Simulation summary

Q: What does PET-MAD-S 1.6 (machine-learned potential) give for a neutral W-on-Mo antisite in WMoSe2Te2 [P-6m2] (24-atom cell, from the pure elements) (remark: doubtful: it includes the strain energy of another functional's geometry)?
A: The E_form is 0.71 eV.

Q: What does rigid-ion Morse (force field) give for GeTiO4 [Pmmm, orthorhombic]?
A: The bulk modulus K is 253 GPa.